Simulation summary

formula & symmetry & case & theory & remark & result \\
\hline
glassy HfF$_{4}$ & - & reaction Hf(HCOO)4* → Hf vacancy + Hf(HCOO)4(g) at a top Hf atom (originally bonded to 6 F), surface area of 1.39 nm² per cell & HSE06-D3(BJ)//r2SCAN+rVV10 & not checked against measurements; one site of one small amorphous model & desorption energy of the etch product 3.87 eV \\
an isolated pair of neutral Tc and W atoms & - & lowest electronic state found, head-on collision, by centre-of-mass energy & scalar-relativistic CCSD(T) & not checked against measurements; lacks spin-orbit coupling, which matters here & distance of closest approach (at 3 eV) 1.590 Å; distance of closest approach (at 10 eV) 1.494 Å; distance of closest approach (at 30 eV) 1.351 Å; distance of closest approach (at 100 eV) 1.146 Å \\
P-doped silica glass (PSG, atomic P/Si = 1/8, Si$_{32}$P$_{4}$O$_{74}$ supercell) & - & one Xe atom, at the minimum-energy site of one simulation cell, centre 3.25 Å from the closest atom of the guest-free glass, closest contact Xe···O = 3.32 Å & r2SCAN+rVV10 & not checked against measurements; the glass is a bond-switching model & solution energy (from the free gas, negative if bound) -0.34 eV; zero-point correction to the solution energy 0.01 eV \\
O-site F in amorphous In-Ga mixed oxide ([In]:[Ga] = 1:2) & - & former O site (originally 3 × Ga at 1.93/1.95/1.97 Å, 1 × In at 2.15 Å), E$_{F}$ at CB edge, vs. 1/2 F$_{2}$ and 1/2 O$_{2}$ & HSE06 (relaxed in HSE06) & a learned potential made the glass; not checked against measurements; one site in one model; may include the glass's own relaxation & formation energy (charge +1) -0.74 eV \\
elementary step CFO* + * → CO* + F* on Ir(211) & - & - & harmonic transition-state theory on optB88-vdW//rev-vdW-DF2 & the same calculation in rev-vdW-DF2 missed its lab check on barriers; the saddle is mainly another motion than the bond's breaking & log10 of the forward rate constant in s⁻¹ (200 °C) 8.0; log10 of the forward rate constant in s⁻¹ (300 °C) 9.0; log10 of the forward rate constant in s⁻¹ (400 °C) 9.6; log10 of the backward rate constant in s⁻¹ (300 °C, per site at unit coverages) -1.6 \\
Co(0001) with an adatom & - & reaction Co* + Hacac(g) → Co(acac)* + 0.5 H2(g) at the added Co atom (originally bonded to 3 Co), surface area of 1.31 nm² per cell & r2SCAN+rVV10 & not checked against measurements; a state may be metastable & reaction energy of the ligand's uptake -1.94 eV \\
single gas-phase pair of neutral Cu and Sn atoms & - & unrestricted formalism, lowest electronic state obtained & scalar-relativistic r2SCAN & - & net number of unpaired spins (2.2 Å apart) 1 \\
hydrogenated amorphous silicon carbonitride (SiCN:H) with 39% H (modelled as Si36N22C28H54) & - & reaction Si-CH3 + H2S → Si-SH + CH4 of one molecule with one Si-CH3 bond, at one 1.86 Å bond picked as typical, with the attacked Si bonded to 2 N and 2 C, and the leaving C to 3 H and 1 Si at angles of 110°, 111° and 112° to the bond & PBE0-D3(BJ) on r2SCAN+rVV10 geometries & barely checked against measurements; the glass is a bond-switching model; probably about 0.2 eV too low, to judge by coupled cluster on molecules & transition-state energy (relative to the free gas and the empty glass) 1.91 eV; activation barrier (from the molecule's lowest state beside the bond) 2.23 eV \\
Pb single atom on pristine 1H-phase MoS$_{2}$ monolayer, free-standing & - & transition state for permeation through the layer & r2SCAN+rVV10 & - & deformation energy of the sheet 8.50 eV \\
antipolar o-ZrO$_{2}$ (Pbca) doped with 6.25 cat.% Y and with F on 3.12% of the anion sites & - & relaxed lattice parameters and positions (zero stress), one Zr$_{30}$Y$_{2}$O$_{62}$F$_{2}$ SQS, no configurational averaging & PBEsol & not checked against measurements & energy relative to the polar Pca21 phase -8.9 meV per formula unit \\
Ru (0001), bare & - & reaction Hf(NMe2)4 → C8H23HfN4* + H* (by C-H scission; Hf(NMe2)4 = tetrakis(dimethylamido)hafnium) at a full inhibitor layer of ethanol (bound by EtOH → C2H5O* + ½ H2; 5.7 per nm²), less one molecule per cell,, 1.57 nm² surface unit cell, gas-phase pressure of 10 Pa & transition-state theory on optB88-vdW//r2SCAN+rVV10 & not checked against measurements; an unconfirmed saddle; assumes that the H is carried off; the inhibitors move aside, over an unknown barrier; with estimated vibrations & log10 of the net rate per site in s⁻¹, ignoring competing reactions (150 °C) -5.7; log10 of the net rate per site in s⁻¹, ignoring competing reactions (250 °C) -5.9; log10 of the net rate per site in s⁻¹, ignoring competing reactions (350 °C) -6.0 \\
gaseous C2H⁻ & - & singlet, anion of: ethynyl radical & ωB97X-D3(BJ) & - & C-C distance 1.238 Å; C-H bond length 1.071 Å; C-C-H angle 180 degrees \\
surface dissociation step CH$_{3}$CHCH* + * → CH$_{3}$CCH* + H* on Al/Co-terminated CoAl(110) & - & - & optB88-vdW//rev-vdW-DF2 & the same calculation in rev-vdW-DF2 missed its lab check & activation barrier from the adsorbed reactant 0.58 eV \\
single gas-phase pair of neutral Br and Ta atoms & - & most stable electronic state found, E = 0 for the dissociated atoms & scalar-relativistic LDA & not checked against measurements; lacks spin-orbit coupling, which matters here & interaction energy (1.8 Å apart) 0.721 eV; interaction energy (2 Å apart) -3.183 eV; interaction energy (2.2 Å apart) -4.444 eV \\
substitutional S on one Si site 0.5 Å below the Si-terminated (112) surface of tetragonal MoSi$_{2}$ & - & - & rev-vdW-DF2 & this method missed its lab check on pure metals; metastable, as a structure with a displaced host atom lies lower & substitution energy (S taken from gaseous H2S minus H2, Si returned to solid Si) -0.58 eV; segregation energy (from the like site 4.4 Å deep, negative if this site is favored) -1.29 eV \\
amorphous In-Ga-Zn-O (In:Ga:Zn = 1:3:2) & - & In atom (with a share of the trapped electrons; neighbours O at 2.12, 2.15 and 2.23 Å; nearest metal Ga at 2.67 Å; 1.44 Å from the defect) at an O vacancy (charge 0; the missing O was bonded to 2 In, 1 Ga and 1 Zn; nearest metals In at 1.4 Å, Ga at 1.6 Å, In at 2.5 Å, Zn at 2.6 Å and Ga at 3.7 Å) & r2SCAN & a learned potential made the glass & gain of s electrons in the atom's sphere (relative to the same atom without the defect) 0.16 \\
amorphous In-Ga-Zn-O (In:Ga:Zn = 4:1:1) & - & O atom (bonded to 3 In and 1 Zn; 2.96 Å from the defect) at interstitial H (charge -1; as H on metal; nearest metals Zn at 1.8 Å, In at 1.8 Å, In at 2.8 Å, Ga at 2.9 Å and In at 3.0 Å) & HSE06 on r2SCAN geometries & such values missed their lab check; a learned potential made the glass; usually not the lowest form at this charge & quadrupole coupling C_Q of ¹⁷O -2.81 MHz \\
α-aluminum oxide & R-3c & O vacancy neighboring N at the O position, charge 0, spin 1/2, about C1 symmetry, nucleus: O with 4 Al at 1.85 to 1.97 Å, 3.26 Å from the atom with the most spin & HSE06 & - & isotropic ¹⁷O hyperfine coupling a -14.2 MHz; axial ¹⁷O hyperfine coupling b (A∥ = a + 2b) -2.96 MHz; quadrupole coupling eQVzz/h of ¹⁷O 2.26 MHz; field-gradient asymmetry η 0.61; net spin on the atom (in its Voronoi cell) 0.022 electrons; net s spin on the atom (in its PAW sphere) 0.002 electrons \\
wurtzite GaN co-doped with Zn (4.17% of cation sites) and Ti (4.17% of cation sites) & - & σ = 0, monodomain, single SQS configuration, Ga$_{44}$Zn$_{2}$Ti$_{2}$N$_{48}$ & HSE06 & not checked against measurements & piezoelectric constant e33 0.78 C/m²; piezoelectric constant e31 -0.39 C/m²; piezoelectric constant e15 -0.26 C/m²; piezoelectric constant e31,f of a clamped film -0.60 C/m² \\
rhombohedral lanthanum nickel silicide LaNi$_{2}$Si & R-3m & r2SCAN-optimized geometry & r2SCAN + SOC & - & product ρλ of resistivity and mean free path (constant mean free path, along a) 9.27 ×10⁻¹⁶ Ω m²; product ρλ of resistivity and mean free path (constant mean free path, along c) 26.1 ×10⁻¹⁶ Ω m²; product ρλ of resistivity and mean free path (constant mean free path, from the conductivity's mean over directions) 11.8 ×10⁻¹⁶ Ω m² \\
transition state of the gas-phase protolysis Ir(MeCp)(cod) + HCl → Ir(cod)Cl + MeCpH & - & singlet path; MeCpH: 1-methylcyclopentadiene, cod: 1,5-cyclooctadiene & ωB97X-D3(BJ) & - & Ir-C distance (breaking bond) 2.20 Å; Ir-C Mayer bond order (breaking bond) 1.87; H-Cl distance (breaking bond) 2.02 Å; H-Cl Mayer bond order (breaking bond) 0.22; Ir-Cl distance (forming bond) 3.51 Å; Ir-Cl Mayer bond order (forming bond) 0.18 \\
polar orthorhombic zirconium dioxide & - & interstitial Mg atom, Δμ$_{i}$ = 0 for all elements, relative to the elemental phases & rev-vdW-DF2 with HSE06 band edges & a lower state may be missing; not checked against measurements & formation energy with Fermi level in mid gap 0.41 eV; most stable charge with Fermi level in mid gap 2 e \\
gas-phase reaction Ru(C2H5)Cp(CO) + Si(OH)(OSiH3)3 → RuH(OSi(OSiH3)3)(C2H5)Cp(CO) & - & second reactant: a molecular model of a lone silanol; surface modeled: silica & ωB97X-D3(BJ) & a species has a lower, rearranged form & H-O distance (broken bond, in the product) 2.26 Å; H-O Mayer bond order (broken bond, in the product) 0.00 \\
reaction N(CH3)2* + HI* → HN(CH3)2* + I* on W(110) & - & - & optB88-vdW//rev-vdW-DF2 & not checked against measurements & reaction energy (each species adsorbed separately) -1.69 eV \\
gaseous CMe2 & - & name: dimethylcarbon & CCSD(T)//ωB97X-D3(BJ) & a ground state's spin is unsure & adiabatic electron affinity 0.32 eV \\
elementary step CCHCHCCCHO* + * → CCHCHCCCO* + H* on Rh(211) & - & - & harmonic transition-state theory on rev-vdW-DF2 & this method missed its lab check on barriers & log10 of the forward rate constant in s⁻¹ (200 °C) 7.4; log10 of the forward rate constant in s⁻¹ (300 °C) 8.4; log10 of the forward rate constant in s⁻¹ (400 °C) 9.1; log10 of the backward rate constant in s⁻¹ (300 °C, per site at unit coverages) 7.4 \\
Sc(CH$_{3}$C(CH$_{2}$)CH$_{3}$)Cl$_{2}$* → ScCl$_{2}$* + CH$_{3}$C(CH$_{2}$)CH$_{3}$* on the Al/Sc-terminated Al$_{3}$Sc(111) surface & - & - & rev-vdW-DF2 & this method puts whole depositions too far uphill & reaction energy (each species adsorbed separately) 0.41 eV \\
bare (111)-oriented copper surface & - & Hf atom (bonded to 4 O, and to 2 Cu of the surface) of intact adsorbed Hf(OMe)4, at a coverage of 1.14/nm² & r2SCAN ΔSCF on r2SCAN+rVV10 geometries & its lab check passed, but had no case like this; its calibration, in a metal, may not carry over; less sure for a transition metal in a compound & core-level Hf 4f7/2 binding energy (from the Fermi level, calibrated to one measured line) 15.84 eV \\
amorphous SiCN:H dielectric whose H atomic fraction is 21% (represented by Si$_{46}$N$_{32}$C$_{26}$H$_{28}$) & - & one Ne atom, transition state at the bottleneck of one simulation cell, in a ring of 6 Si, 3 C and 3 N atoms, centered 1.47 Å from the nearest atom of the unperturbed glass, shortest contact Ne–H 1.87 Å & r2SCAN+rVV10 & the glass is a bond-switching model & Bader charge of Ne -0.07 e; largest displacement of an atom of the glass 0.42 Å; strain energy of the glass 0.66 eV \\
gas-phase dissociative ionization e⁻ + Te(SiMe3) → Te⁺ + SiMe3 + 2 e⁻ & - & - & r2SCAN-D4//ωB97X-D3(BJ) & not checked against measurements & thermochemical threshold energy at 0 K 11.87 eV \\
the gas-phase dissociative ionization e⁻ + Ru(CO)4(SMe2) → Ru(CO)4 + Me2S⁺ + 2 e⁻ & - & - & PBE0-D3(BJ)//ωB97X-D3(BJ) & not checked against measurements & thermochemical threshold energy at 0 K 9.58 eV \\
a-SiO$_{2}$ (4.1 OH/nm²) & - & reaction [C5H9O2]* + HfCp(NMe2)3 → NMe2* + [C5H9O2]Hf(C5H5)(NMe2)2 (HfCp(NMe2)3 = (cyclopentadienyl)tris(dimethylamido)hafnium) at a full inhibitor layer of pivalic acid (bound by tBuCOOH + OH* → C5H9O2* + H2O; 2.8 per nm²), A = 1.45 nm² per cell & r2SCAN+rVV10 & not checked against measurements; one patch of a glass that a learned potential made; the slab has a lower form & reaction energy (from the separated reactants to the adsorbed products) -1.17 eV; reaction energy (from the separated reactants to the separated products) -0.89 eV \\